Simulation summary

LAK ΔSCF on r2SCAN geometries gives an In atom (neighbours O at 2.06, 2.09, 2.09, 2.14 and 2.29 Å; nearest metal Ga at 2.94 Å; 2.35 Å from the defect) at an O vacancy (charge +2; the missing O was bonded to 3 In; nearest metals In at 2.3 Å, In at 2.5 Å, In at 2.7 Å, Ga at 3.2 Å and Ga at 3.6 Å) in low-density a-InGaZnO$_4$ (ρ = 4.75 g/cm³) (remark: not checked against measurements; a learned potential made the glass; without the cell's charged background, about 0.2 eV higher per unit of positive charge) a core-level In 3d binding-energy shift (relative to its element's mean in the defect-free film) of 0.53 eV.